First-principles data

third intermediate in the aqueous cleavage of the Si-O bond of Si(OSiH3)(OH)2-OSiH3 (a cluster model of SiO2) by water (helped by HF), 3 further explicit waters, etchant at 1 mol/L, associative path; at this point: adduct / B3LYP-D4/C-PCM / Si–O(leaving group) distance 1.945 Å
second intermediate in the aqueous cleavage of the Si-O bond of Si(OH)3-OSiH3 (a cluster model of SiO2) by HF2⁻ with NH4⁺, 3 further explicit waters, etchant at 1 mol/L, its parts already together, associative path; at this point: adduct / B3LYP-D4/C-PCM / Si–O(leaving group) distance 1.916 Å / length of the new Si-F bond 1.686 Å / angle between the newly bound group and the leaving group at the reaction center 178 °
the first intermediate in the aqueous cleavage of the Si-O bond of Si(OH)2-O in the ring Si(OH)2O(Si(OH)2O)3 (a cluster model of SiO2) by HF2⁻, 3 further explicit waters, etchant at 1 mol/L, associative path; at this point: adduct / B3LYP-D4/C-PCM / Si–O(leaving group) distance 1.647 Å / length of the new Si-F bond 1.734 Å / angle between the newly bound group and the leaving group at the reaction center 92 °
second transition state in the aqueous cleavage of the Si-O bond of Si(OH)3-OPO(OH)2 (a cluster model of phosphosilicate glass) by OH⁻, 3 further explicit waters, etchant at 1 mol/L, associative path; at this point: Si-O breaks / B3LYP-D4/C-PCM / Si–O(leaving group) distance 2.208 Å / imaginary frequency magnitude 141 cm^-1
first transition state in the aqueous cleavage of the Si-O bond of Si(OH)-O at a corner of the prism Si6O9, on the edge between its two triangles, whose other corners bear H (a cluster model of SiO2) by water (helped by H3PO4), 3 further explicit waters, etchant at 1 mol/L, associative path; at this point: Si-O forms / B3LYP-D4/C-PCM / Si–O(leaving group) distance 1.632 Å / imaginary frequency magnitude 95 cm^-1 / interatomic distance r(Si-O) for the developing bond 2.515 Å / angle between the forming bond and the leaving-group bond 77 °
second transition state in the aqueous cleavage of the Si-O bond of Si(OH)2-O in the ring Si(OH)2O(SiH2O) (a cluster model of strained SiO2) by water (helped by H3PO4), 3 further explicit waters, etchant at 1 mol/L, associative path; at this point: Si-O breaks and 3 H transfers / B3LYP-D4/C-PCM / Si–O(leaving group) distance 2.013 Å / imaginary frequency magnitude 242 cm^-1
third transition state in the aqueous cleavage of the Si-O bond of Si(NH2)2(OH)-OSiH3 (a cluster model of silicon oxynitride) by HF, 3 further explicit waters, etchant at 1 mol/L, associative path; at this point: 3 H transfers / B3LYP-D4/C-PCM / Si–O(leaving group) distance 1.730 Å / imaginary frequency magnitude 652 cm^-1
second transition state in the aqueous cleavage of the Si-O bond of Si(OH)-O at a corner of the cage Si4O6, whose other corners bear H (a cluster model of SiO2) by OH⁻, 3 further explicit waters, etchant at 1 mol/L, associative path; at this point: Si-O breaks / B3LYP-D4/C-PCM / Si–O(leaving group) distance 2.168 Å / imaginary frequency magnitude 186 cm^-1